DFT results

At the DD-PBE0 on HSE06 geometries level, a complex of a lithium atom occupying a magnesium lattice site and a sodium atom occupying a magnesium lattice site in magnesia (MgO) (charge 0, spin 1, about C2v symmetry, nucleus: Mg with 6 O at 2.02 to 2.14 Å, 2.14 Å from the atom with the most spin, mean of 2 alike) (remark: HSE06, which gave the structure, may spread the hole too far; the isotropic part lacks core polarization) shows an isotropic ²⁵Mg hyperfine coupling a of 2.51 MHz and an axial ²⁵Mg hyperfine coupling b (A∥ = a + 2b) of -0.39 MHz.